Compound & Space group & Case & Method & Remark & Result \\
\hline
gas-phase reaction SbCl2(hmds) → SbCl2 + hmds & - & hmds: bis(trimethylsilyl)amido & PBE0-D3(BJ) & - & d$_{reactant}$(Sb-N), leaving ligand 2.002 angstrom; total Wiberg-Mayer bond index to the leaving ligand 0.92; relaxed bond stiffness (inverse compliance) of the bond being cleaved 296 N/m; q$_{Bader}$(leaving ligand) in the reactant -0.48 e; non-ZPE-corrected dissociation energy to fragments in their unrelaxed geometries 325 kJ mol⁻¹ \\
dissociative attachment process e + C$_2$F$_5$CH$_2$OH → F + CF$_3$CFCH$_2$OH⁻ in the gas phase & - & parent molecule: 2,2,3,3,3-pentafluoro-1-propanol & r2SCAN-D4//ωB97X-D3(BJ) & not checked against measurements & E$_{th}$ (thermochemical, 0 K) 3.20 eV \\
C36 Zn$_2$Ta & P6$_3$/mmc & - & RPBE//rev-vdW-DF2 & not checked against measurements & Δ$_f$G at T = 200 °C within the harmonic approximation -0.022 eV/atom; Δ$_f$G at T = 300 °C within the harmonic approximation -0.014 eV/atom; Δ$_f$G at T = 400 °C within the harmonic approximation -0.005 eV/atom \\
amorphous Al2O3 on monolayer WSe2 & - & O atom (bonded to 3 Al at 1.76 to 1.87 Å; 1.2 Å into the amorphous Al2O3 from the interface) in a stack & HSE06 on HSE06+D3(BJ) geometries & one small model of the interface & O IAO charge (ground state) -0.90 e \\